Task: estimate the DFT (r2SCAN) result for CaC2-type lutetium dicarbide.
Answer: SC transition temperature (mu star = 0.10) 4.9 K and SC transition temperature (mu star = 0.16) 2.2 K

Task: estimate the DFT (r2SCAN) result for NiAs-type NiBi [P63/mmc].
Answer: SC transition temperature (mu star = 0.10) 0.23 K and SC transition temperature (mu star = 0.16) 0.00 K

Task: estimate the PBEsol+SOC result for the titanium tantalum carbide Ti₇TaC₈ [Fm3̄m].
Answer: SC transition temperature (mu star = 0.10) 0.17 K and SC transition temperature (mu star = 0.16) 0.00 K

Q: What does DFT (r2SCAN) give for LaRh₂Sn₂ intermetallic [P4/nmm]?
A: The SC transition temperature (mu star = 0.10) is 1.6 K and the SC transition temperature (mu star = 0.16) is 0.57 K.

Task: estimate the PBEsol+SOC result for ThPd2Ge2 [I4/mmm].
Answer: SC transition temperature (mu star = 0.10) 1.2 K and SC transition temperature (mu star = 0.16) 0.34 K

Q: What does PBEsol+SOC give for MgCuSn [F-43m]?
A: The SC transition temperature (mu star = 0.10) is 0.00 K and the SC transition temperature (mu star = 0.16) is 0.00 K.

Q: What does PBEsol+SOC give for the scandium iridium zinc germanide Sc₃IrZn₃Ge₂ [P6̄2m]?
A: The SC transition temperature (mu star = 0.10) is 0.58 K and the SC transition temperature (mu star = 0.16) is 0.00 K.

Q: What does DFT (r2SCAN) give for Sr2Pd4Ga3Al [P-4m2]?
A: The SC transition temperature (mu star = 0.10) is 1.6 K and the SC transition temperature (mu star = 0.16) is 0.62 K.

Task: estimate the DFT (r2SCAN) result for Cu₂PSe₄ [I4̄2m].
Answer: SC transition temperature (mu star = 0.10) 2.0 K and SC transition temperature (mu star = 0.16) 0.71 K

Q: What does DFT (r2SCAN) give for the strontium nickel germanide SrNi₃Ge₂ [P6₃/mmc]?
A: The SC transition temperature (mu star = 0.10) is 0.00 K and the SC transition temperature (mu star = 0.16) is 0.00 K.

Q: What does DFT (r2SCAN) give for Sr3Ca2Al9 [R-3m]?
A: The SC transition temperature (mu star = 0.10) is 0.14 K and the SC transition temperature (mu star = 0.16) is 0.00 K.

Task: estimate the DFT (r2SCAN) result for Ca₂MgPd₂ intermetallic [Immm].
Answer: SC transition temperature (mu star = 0.10) 0.00 K and SC transition temperature (mu star = 0.16) 0.00 K

Q: What does DFT (r2SCAN) give for titanium monosilicide [Cmcm]?
A: The SC transition temperature (mu star = 0.10) is 0.00 K and the SC transition temperature (mu star = 0.16) is 0.00 K.

Q: What does DFT (r2SCAN) give for the hafnium zirconium nitride HfZr₂N [Cmc2₁]?
A: The SC transition temperature (mu star = 0.10) is 0.19 K and the SC transition temperature (mu star = 0.16) is 0.00 K.

Q: What does DFT (r2SCAN) give for CuAuSn intermetallic [I4/mmm]?
A: The SC transition temperature (mu star = 0.10) is 0.73 K and the SC transition temperature (mu star = 0.16) is 0.19 K.

Q: What does DFT (r2SCAN) give for the strontium lanthanum silver silicide SrLaAgSi₃ [Fmmm]?
A: The SC transition temperature (mu star = 0.10) is 3.5 K and the SC transition temperature (mu star = 0.16) is 1.4 K.